DFT results

Within PBEsol, WSnS4 in Imma is found to have a mean density of states in a window of roughly ±0.4 eV centred on EF of 0.384 states/eV per atom, a VRH shear modulus G of 24.90 GPa and a VRH Young's modulus of 59.86 GPa. Ca3PTaO7 in I4mm was studied in PBE+D3(BJ), where its mean density of states in a window of roughly ±0.4 eV centred on EF equals 0.060 states/eV per atom.